Ga4Se3S (P3m1), Ge substituting for Ga (site 1 of 4), 1 in 16 by PBE+D3(BJ) → substitution energy E_sub 1.5 eV
hexagonal CuAu(11-20) slab (P-6m2), d_slab = 8.6 Å by GGA-PBE → specific surface energy 1.0 J m⁻²